CsCl-type KBr by PBE → static permittivity 10.0 [experimental value: KBr (B1, Fm-3m): static permittivity = 4.9 (10^2 to 10^10 Hz)]